Calculated properties

1. double perovskite NiMnIn₂O₆, transition: Curie: HSE06 fit to orders, Monte Carlo TC from Jij fitted to HSE06 energies of spin configurations 74 K